First-principles data

CuBr (110), reaction Cu(NH3)* + Br* → Cu vacancy + CuBr(NH3)(g) at a top Cu atom (originally bonded to 3 Br), 1.78 nm² cell / RPBE//r2SCAN+rVV10 (remark: not checked against measurements; the whole slab distorted, so it may not be the real surface) / desorption energy of the etching product: 0.40 eV